r²SCAN + spin-orbit coupling run on orthorhombic SrCu2Se2 (Pnma, #62) finished: valence spin splitting = 0.00 meV, valence spin splitting coefficient α = 0.00 eV Å, conduction spin splitting = 0.00 meV, conduction spin splitting coefficient α = 0.00 eV Å
r²SCAN + spin-orbit coupling run on monoclinic In2MoO4(TeO3)2 (P21/c, #14) finished: valence spin splitting = 0.00 meV, valence spin splitting coefficient α = 0.00 eV Å, conduction spin splitting = 0.00 meV, conduction spin splitting coefficient α = 0.00 eV Å